Computed values

r²SCAN gives an O atom (bonded to 1 In, 1 Ga and 1 Zn at 1.87 to 2.09 Å) in amorphous InGaZnO4 (cooled at 3 K/ps) (defect-free, quenched sample 5) (remark: such values missed their lab check; a learned potential made the glass) a quadrupole coupling C_Q of ¹⁷O of 2.86 MHz and a field-gradient asymmetry η of 0.80.
PBEsol on HSE06 geometries gives the Al-As pair (Al_Si–As_Si) in alpha-quartz silica (charge +1, spin 1/2, about C1 symmetry, nucleus: Al with 4 O at 1.68 to 1.81 Å, part of the defect, 1.81 Å from the atom with the most spin) (remark: HSE06, which gave the structure, may spread the hole too far; the sign means little, as η is near 1) a quadrupole coupling eQVzz/h of ²⁷Al of -9.82 MHz.